Compound, Space group, System, Theory, Remark, Result
Ti2GaN, "P63/mmc, No. 194", "gallium-site mercury, 1 out of 8", PBEsol+DMFT, -, largest long-lived d-shell local moment in the paramagnetic state 0.118 Bohr magnetons; highest instantaneous on-site magnetic moment of the d electrons 1.555 Bohr magnetons
MoReS4, C2/m, "sheet, 1 layer", PBEsol+DMFT, -, largest long-lived d-shell local moment in the paramagnetic state 0.077 Bohr magnetons; highest instantaneous on-site magnetic moment of the d electrons 1.731 Bohr magnetons; quasiparticle mass enhancement 1/Z 1.043
TaMn2Ge, "Fm-3m, No. 225", "(110) slab, 6.2 Å thick layer", PBEsol+DMFT, -, largest long-lived d-shell local moment in the paramagnetic state 2.954 Bohr magnetons; highest instantaneous on-site magnetic moment of the d electrons 3.261 Bohr magnetons
Mn5FeCo4, "P4/mmm, No. 123", "(110) slab, 4.0 Å thick layer", PBEsol+DMFT, -, largest long-lived d-shell local moment in the paramagnetic state 3.911 Bohr magnetons; highest instantaneous on-site magnetic moment of the d electrons 3.988 Bohr magnetons
CrCo2, "Cmcm, No. 63", "(010) slab, 6.4 Å thick layer", PBEsol+DMFT, -, largest long-lived d-shell local moment in the paramagnetic state 0.564 Bohr magnetons; highest instantaneous on-site magnetic moment of the d electrons 2.198 Bohr magnetons; quasiparticle mass enhancement 1/Z 1.766
HfVAu4, "P4/mmm, No. 123", -, PBEsol+DMFT, -, largest long-lived d-shell local moment in the paramagnetic state 2.373 Bohr magnetons; highest instantaneous on-site magnetic moment of the d electrons 2.842 Bohr magnetons
Mg3Nb6O11, P-3m1, -, PBEsol+DMFT, -, largest long-lived d-shell local moment in the paramagnetic state 0.000 Bohr magnetons; highest instantaneous on-site magnetic moment of the d electrons 1.512 Bohr magnetons
ZrNi2P2, I4/mmm, "Sc substituting for Zr, 1 in 5", PBEsol+DMFT, -, largest long-lived d-shell local moment in the paramagnetic state 0.033 Bohr magnetons; highest instantaneous on-site magnetic moment of the d electrons 0.953 Bohr magnetons
TiV3O8, "Pm, No. 6", -, PBEsol+DMFT, -, largest long-lived d-shell local moment in the paramagnetic state 0.960 Bohr magnetons; highest instantaneous on-site magnetic moment of the d electrons 1.588 Bohr magnetons
Rh2Ni3, "Immm, No. 71", "(001) slab, 6.4 Å thick layer", PBEsol+DMFT, -, largest long-lived d-shell local moment in the paramagnetic state 0.509 Bohr magnetons; highest instantaneous on-site magnetic moment of the d electrons 1.260 Bohr magnetons; quasiparticle mass enhancement 1/Z 2.107
ScCo4Zn, "F-43m, No. 216", "neutral cobalt-on-scandium antisite defect, supercell of 24 atoms", PBEsol+DMFT, -, largest long-lived d-shell local moment in the paramagnetic state 1.193 Bohr magnetons; highest instantaneous on-site magnetic moment of the d electrons 1.738 Bohr magnetons
HfRu2Ge, "Fm-3m, No. 225", "(110) slab, 4.4 Å thick layer", PBEsol+DMFT, -, largest long-lived d-shell local moment in the paramagnetic state 0.123 Bohr magnetons; highest instantaneous on-site magnetic moment of the d electrons 1.482 Bohr magnetons; quasiparticle mass enhancement 1/Z 1.169
Sc6MnBi2, "P-62m, No. 189", "bismuth-site silicon, 25% Si doping", PBEsol+DMFT, -, largest long-lived d-shell local moment in the paramagnetic state 0.431 Bohr magnetons; highest instantaneous on-site magnetic moment of the d electrons 2.326 Bohr magnetons
VO2, "I41/amd, No. 141", -, PBEsol+DMFT, -, largest long-lived d-shell local moment in the paramagnetic state 0.808 Bohr magnetons; highest instantaneous on-site magnetic moment of the d electrons 1.581 Bohr magnetons; quasiparticle mass enhancement 1/Z 2.413
BaRhTeO6, -, "(11-20) film, with a thickness of about 8 Å, orientation given in the ordered crystal's own axes", PBEsol+DMFT, -, largest long-lived d-shell local moment in the paramagnetic state 0.480 Bohr magnetons; highest instantaneous on-site magnetic moment of the d electrons 1.331 Bohr magnetons
CuAl2O4, Fd-3m, "Fe substituting for Cu, 1 in 4", PBEsol+DMFT, -, largest long-lived d-shell local moment in the paramagnetic state 3.754 Bohr magnetons; highest instantaneous on-site magnetic moment of the d electrons 3.782 Bohr magnetons
MoFe4, "I4/mmm, No. 139", -, PBEsol+DMFT, -, largest long-lived d-shell local moment in the paramagnetic state 1.969 Bohr magnetons; highest instantaneous on-site magnetic moment of the d electrons 2.455 Bohr magnetons
Ta4Nb3N7, "P-6m2, No. 187", "nitrogen-site carbon (site 4 of 4), 14.3% C doping", PBEsol+DMFT, -, largest long-lived d-shell local moment in the paramagnetic state 0.055 Bohr magnetons; highest instantaneous on-site magnetic moment of the d electrons 1.573 Bohr magnetons
Ba3RuCu2O9, "P-3m1, No. 164", "neutral vacant barium site (site 1 of 2), supercell of 30 atoms", PBEsol+DMFT, -, largest long-lived d-shell local moment in the paramagnetic state 0.435 Bohr magnetons; highest instantaneous on-site magnetic moment of the d electrons 1.749 Bohr magnetons
Co4ZnGa3, "P4/mmm, No. 123", -, PBEsol+DMFT, -, largest long-lived d-shell local moment in the paramagnetic state 0.145 Bohr magnetons; highest instantaneous on-site magnetic moment of the d electrons 1.359 Bohr magnetons; quasiparticle mass enhancement 1/Z 1.480
Nb4N5, "I4/m, No. 87", -, PBEsol+DMFT, -, largest long-lived d-shell local moment in the paramagnetic state 0.058 Bohr magnetons; highest instantaneous on-site magnetic moment of the d electrons 1.551 Bohr magnetons; quasiparticle mass enhancement 1/Z 1.072
Ti2ZrMoTe8, P2/m, "sheet, 2 layers", PBEsol+DMFT, not the ground state, largest long-lived d-shell local moment in the paramagnetic state 1.271 Bohr magnetons; highest instantaneous on-site magnetic moment of the d electrons 2.182 Bohr magnetons
Fe2Pt5Pd5, "C2/m, No. 12", "platinum-site silver (next to 2 Fe, 7 Pd and 3 Pt), 1 out of 15", PBEsol+DMFT, -, largest long-lived d-shell local moment in the paramagnetic state 2.977 Bohr magnetons; highest instantaneous on-site magnetic moment of the d electrons 3.101 Bohr magnetons
CrIr2Rh, "P4/mmm, No. 123", -, PBEsol+DMFT, -, largest long-lived d-shell local moment in the paramagnetic state 1.248 Bohr magnetons; highest instantaneous on-site magnetic moment of the d electrons 2.395 Bohr magnetons
MoCoP, Pnma, "neutral Co vacancy, 24-atom cell", PBEsol+DMFT, -, largest long-lived d-shell local moment in the paramagnetic state 0.208 Bohr magnetons; highest instantaneous on-site magnetic moment of the d electrons 1.766 Bohr magnetons
D019 Fe3Ge, "P63/mmc, No. 194", "germanium-site palladium, 1 out of 6", PBEsol+DMFT, -, largest long-lived d-shell local moment in the paramagnetic state 1.779 Bohr magnetons; highest instantaneous on-site magnetic moment of the d electrons 2.339 Bohr magnetons
Ti3Mo2Co, "P4/mmm, No. 123", "neutral vacant molybdenum site, supercell of 24 atoms", PBEsol+DMFT, -, largest long-lived d-shell local moment in the paramagnetic state 0.307 Bohr magnetons; highest instantaneous on-site magnetic moment of the d electrons 1.777 Bohr magnetons
AgFeS2O8, "C2/m, No. 12", "iron-site manganese, 1 out of 4", PBEsol+DMFT, not the ground state, largest long-lived d-shell local moment in the paramagnetic state 4.747 Bohr magnetons; highest instantaneous on-site magnetic moment of the d electrons 4.771 Bohr magnetons
Ba3Rh2O7, "I4/mmm, No. 139", -, PBEsol+DMFT, -, largest long-lived d-shell local moment in the paramagnetic state 0.417 Bohr magnetons; highest instantaneous on-site magnetic moment of the d electrons 1.368 Bohr magnetons
Fe2PtNi5, "Pbam, No. 55", -, PBEsol+DMFT, -, largest long-lived d-shell local moment in the paramagnetic state 2.624 Bohr magnetons; highest instantaneous on-site magnetic moment of the d electrons 2.820 Bohr magnetons
monoclinic AlNbO4, "C2/m, No. 12", -, PBEsol+DMFT, -, largest long-lived d-shell local moment in the paramagnetic state 0.011 Bohr magnetons; highest instantaneous on-site magnetic moment of the d electrons 1.373 Bohr magnetons
A15 Nb3Ge, Pm-3n, -, PBEsol+DMFT, -, largest long-lived d-shell local moment in the paramagnetic state 0.161 Bohr magnetons; highest instantaneous on-site magnetic moment of the d electrons 1.730 Bohr magnetons; quasiparticle mass enhancement 1/Z 1.119